Computed values

[HSE06] BaCuAgGeS3Se (space group P1): E_form = -0.91 eV per atom
[HSE06] La2AgSi (space group Fm-3m): E_form = -0.49 eV per atom
[r2SCAN] Ga2SiSe (space group I-42d): E_form = -0.31 eV per atom
[RPA@r2SCAN] AgPdH3 (space group P63/mmc) (remark: doubtful: it includes the strain energy of another functional's geometry): E_form = 0.28 eV per atom
[r2SCAN] AlPdAu6 (space group I4/mmm): E_form = -0.21 eV per atom
[r2SCAN] MoSi2C3 (space group I-4m2): E_form = 0.16 eV per atom
[HSE06] chalcopyrite silver gallium disulfide (remark: doubtful: it includes the strain energy of another functional's geometry): E_form = -0.63 eV per atom; vs measured: formation enthalpy = -302.8 kJ/mol (298 K, EMF)
[LDA] Hg3Zn5S5Se3 (space group P3m1) (remark: doubtful: it includes the strain energy of another functional's geometry): E_form = -0.53 eV per atom
[r2SCAN] MgBeSn2P2As2 (space group P1): E_form = -0.32 eV per atom
[r2SCAN+rVV10] Sr2Cu2CdO2Se2 (space group I4/mmm): E_form = -1.51 eV per atom
[HSE06] SnGe8C (space group R3m): E_form = 0.35 eV per atom
[RPA@r2SCAN] LiVF6 (space group C2/m): E_form = -2.77 eV per atom
[PBEsol] LaYMn2Ru2P4 (space group C222): E_form = -1.04 eV per atom
[r2SCAN] HfZrTiN3 (space group P63mc): E_form = -1.82 eV per atom
[r2SCAN] Ag4O3 (space group I41/amd): E_form = -0.13 eV per atom
[PBEsol] Ba2CuSeO6 (space group Fm-3m): E_form = -1.64 eV per atom
[r2SCAN] ZrGe2CuN (space group P4/mmm): E_form = 0.12 eV per atom
[LDA] LiMgInO3 (space group Imm2) (remark: doubtful: it includes the strain energy of another functional's geometry): E_form = -2.34 eV per atom
[GAM] LiSbSe2 (space group R-3m): E_form = -0.43 eV per atom
[r2SCAN+SOC] TiTaC (space group I41md): E_form = -0.70 eV per atom
[rev-vdW-DF2] Cs3AgTe (space group P63/m) (remark: doubtful: it includes the strain energy of another functional's geometry): E_form = -0.62 eV per atom
[MACE-MPA-0 (machine-learned potential)] Sr2PtZn (space group R3m): E_form = -0.60 eV per atom
[r2SCAN+SOC] Hf2N (space group P-3m1): E_form = -1.36 eV per atom
[HSE06] NbMoIr2Al4 (space group P-4m2): E_form = -0.50 eV per atom
[PET-MAD-S 1.6 (machine-learned potential)] MgPbF6 (space group Fm-3m): E_form = -2.76 eV per atom
[r2SCAN] Ca2SiGe3O10 (space group P-1): E_form = -2.47 eV per atom
[r2SCAN] LuScTe (space group P4/nmm): E_form = -0.88 eV per atom
[LDA] Pd3CuIn2 (space group P4/mmm): E_form = -0.42 eV per atom
[PET-OMat-S (machine-learned potential)] Na2Rb2SSe (space group P4mm): E_form = -0.81 eV per atom
[MS-B86bl] NbW2Si6 (space group C222): E_form = -0.34 eV per atom
[rSCAN] Ba4CdTe5 (space group I4/mmm) (remark: doubtful: it includes the strain energy of another functional's geometry): E_form = -1.66 eV per atom
[rMS-RPBEl] CuAu2Zn (space group P4/mmm): E_form = -0.18 eV per atom